First-principles data

GGA-PBEsol run on AgAuTe in C2/m, monoclinic, (001) surface plane, 16.7 Å film finished: surface formation energy = 0.4 J m-2
r²SCAN run on Co2Pd3 in R-3m, rhombohedral, neutral Co vacancy defect, 35-atom cell (remark: doubtful: the cells may differ in a second way, such as a distortion that only some of them made, so their differences needn't come from the stated change) finished: DOS near EF (about ±0.4 eV) = 0.932 states/eV per atom, spin polarisation near the Fermi level = -46.85 %